Computed values

Task: estimate the transition-state theory on ωB97M-V//r2SCAN+rVV10 result for the reaction C2H5O* + H* → EtOH at a full inhibitor layer of ethanol (bound by EtOH + OH* → C2H5O* + H2O; 5.9 per nm²) on amorphous HfO2 with 6.7 OH per nm² (1.19 nm² cell) (remark: r2SCAN+rVV10 missed its lab check on layers' densities and losses; one patch of a glass that a learned potential made; the loss may only thin the layer).
Answer: log10 of the net rate per site in s⁻¹, ignoring competing reactions (150 °C) 5.7, log10 of the net rate per site in s⁻¹, ignoring competing reactions (250 °C) 7.9, log10 of the net rate per site in s⁻¹, ignoring competing reactions (350 °C) 9.1 and log10 of the net rate per site in s⁻¹, ignoring competing reactions (450 °C) 9.8

Q: What does r2SCAN+rVV10 give for the reaction Si-CH3 + H2 → Si-H + CH4 of one molecule with one Si-CH3 bond in a-SiC:H with 42 at.% H (modeled as Si40C44H60) (at one 1.89 Å bond picked for a low transition state, with the attacked Si bonded to 3 C and 1 Si, and the leaving C to 3 H and 1 Si at angles of 107°, 107° and 119° to the bond) (remark: this method missed its lab check on reaction energies; the glass is a bond-switching model)?
A: The free energy of reaction (each gas at 1 bar, with the by-product removed to the gas, 25 °C) is -0.35 eV, the free energy of reaction (each gas at 1 bar, with the by-product removed to the gas, 400 °C) is -0.42 eV and the free energy of reaction (each gas at 1 bar, with the by-product removed to the gas, 900 °C) is -0.46 eV.

Task: estimate the ωB97M-V//ωB97X-D3(BJ) result for the gas-phase dissociative electron attachment e⁻ + Hf(OiPr)4 → Hf(OiPr)3 + OiPr⁻ (remark: not checked against measurements).
Answer: thermochemical threshold energy at 0 K 3.49 eV

Q: What does harmonic transition-state theory on optB88-vdW//rev-vdW-DF2 give for C–H bond cleavage in chemisorbed CH, leaving C and H adatoms on Ru(10-11) (remark: the same calculation in rev-vdW-DF2 missed its lab check on barriers)?
A: The log10 of the forward rate constant in s⁻¹ (200 °C) is 4.0, the log10 of the forward rate constant in s⁻¹ (300 °C) is 5.7, the log10 of the forward rate constant in s⁻¹ (400 °C) is 6.8 and the log10 of the backward rate constant in s⁻¹ (300 °C, per site at unit coverages) is 4.6.

Q: What does r2SCAN meta-GGA give for Mo at the coincidence interface of Ru(0001) with Ti(0001) (substituting on the most compressed Ru site, one solute atom per 1.01 nm², matched at 16:13 surface cells, rotated by 13.9°, Ti strained by 2.2% and 2.2%) (remark: not checked against measurements; an idealized interface, with no sites tried inside the Ti)?
A: The segregation energy from a substitutional site in bulk Ru (negative if bound) is 0.01 eV.

Task: estimate the r2SCAN meta-GGA result for Cu_Ta in B-Ta2O5 (remark: this charge state isn't settled).
Answer: Bader charge of the Cu atom (defect charge +4) 1.45 e

Q: What does vdW-DF2 give for aniline adsorbed on Ir(111), with a quarter layer of O in fcc hollows (2×2) (molecular adsorbate, areal density 0.98 nm⁻²) (remark: not checked against measurements; a bond of the surface opens)?
A: The adsorption energy (negative if bound) is -0.11 eV.

Task: estimate the rev-vdW-DF2 result for the reaction MoO(NH2)Cl4* → MoO(HCl)(NH)Cl3* on Mo/N-terminated β-Mo2N(001) (remark: this method missed its lab check).
Answer: activation barrier from the adsorbed reactant 1.77 eV

Q: What does rev-vdW-DF2 on r2SCAN+rVV10 geometries give for one CO2 molecule in hydrogen-free silicon oxycarbide glass with 9 atomic percent carbon (simulated as Si42C10O64) (lowest-energy solute site in one amorphous cell, centred 2.97 Å from the nearest atom of the solute-free host, minimum solute–host separation r(O–O) = 2.96 Å) (remark: not checked against measurements; the glass is a bond-switching model; for the intact gas, which may also react with the glass)?
A: The solution energy (from the free gas, negative if bound) is -0.35 eV.

Task: estimate the HSE06 on r2SCAN geometries result for an O atom (bonded to 2 In and 1 Ga; 2.70 Å from the defect) at interstitial H (charge -1; as H on metal; nearest metals In at 1.8 Å, In at 2.0 Å, In at 2.4 Å, In at 3.2 Å and In at 3.6 Å) in amorphous In-Ga-Zn-O (In:Ga:Zn = 4:1:1) (remark: such values missed their lab check; a learned potential made the glass; the structure isn't a minimum in HSE06; usually not the lowest form at this charge; includes a lasting rearrangement of the glass).
Answer: quadrupole coupling C_Q of ¹⁷O 6.03 MHz

Task: estimate the a mean-field microkinetic model on optB88-vdW//rev-vdW-DF2 (worse than guessing on published processes) result for thermal ALD of CoAl on Al/Co-terminated CoAl(110) from CoCp(CO)2, then Al(CH3CH(CH2)CH3)3 (doses: 10 Pa for 2 s then 100 Pa for 10 s, with 5 s purges) (remark: this model missed its lab check; the model has no sink for the precursor's carbon, so any that stays limits growth; no growth of CoAl, with solid C favoured; that may be false, as this functional puts deposition too far uphill).
Answer: net Al growth per cycle (200 °C) 0.00 atoms/nm², net Co growth per cycle (200 °C) 0.00 atoms/nm², net Al growth per cycle (300 °C) 0.00 atoms/nm², net Co growth per cycle (300 °C) 0.00 atoms/nm², net Al growth per cycle (400 °C) 0.00 atoms/nm² and net Co growth per cycle (400 °C) 0.00 atoms/nm²

Q: What does HSE06 hybrid DFT give for I on S's site in 2H-MoS2 (P63/mmc) (remark: a charge may not be stable; this method missed its lab check)?
A: The transition level above valence band (0/-1) is 1.39 eV and the transition level below conduction band (0/-1) is 0.05 eV.

Q: What does r2SCAN meta-GGA give for a Ga atom (bonded to 4 O; 3.48 Å from the defect) at interstitial H (charge -1; as a hydroxyl; nearest metals Ga at 2.2 Å, In at 2.6 Å, In at 2.6 Å, Zn at 2.9 Å and In at 3.4 Å) in non-crystalline InGaZnO4 formed by cooling at 270 kelvin per picosecond (remark: not checked against measurements; a learned potential made the glass; it may ionize in a larger cell; metals trap two of the electrons, and in HSE06 such forms are almost never as stable as charge +1; without the cell's charged background, about 0.2 eV higher per unit of positive charge; with the core hole its sign may differ)?
A: The initial-state Ga 1s binding-energy shift (relative to its element's mean in the defect-free film) is 0.35 eV and the initial-state Ga 1s binding-energy shift (relative to the same atom without the defect) is 0.17 eV.

Task: estimate the r2SCAN+rVV10 result for the etch step (*Ge)Si(OH)3 + H2O(g) → *GeH + Si(OH)4(g) (H2O breaking the last Si-Ge back bond; once the site has reacted with 2 H2O) on (2×1) Si0.5Ge0.5(100) with one hydrogen atom chemisorbed on each atom of the surface dimers (reaction site: Si, initial bonds to O: 1.63, 1.64 and 1.64 Å, to Ge: 2.39 Å, bond broken: 2.39 Å, cell area: 1.22 nm²) (remark: may include the relief of strain in an etched pit; one random arrangement of the alloy).
Answer: length of the new Ge-H bond in the product 1.53 Å

Task: estimate the PBEsol on r2SCAN geometries result for Co migration by the vacancy mechanism in NbC (Fm-3m) (on Nb's site, paired with a vacancy of Nb).
Answer: magnetic moment of Co (at the transition state) 0.0 μB

Task: estimate the RPBE + a Boltzmann size-effect model result for V3B2 (P4/mbm) (averaged over orientations, single crystal with fully diffuse surfaces) (remark: not checked against measurements; its bulk resistivity comes from a calculation that missed its lab check).
Answer: square-wire resistivity at 295 K (5 nm wide) 40.2 μΩ cm, square-wire resistivity at 295 K (10 nm wide) 25.5 μΩ cm, square-wire resistivity at 295 K (20 nm wide) 17.9 μΩ cm and square-wire resistivity at 295 K (50 nm wide) 13.5 μΩ cm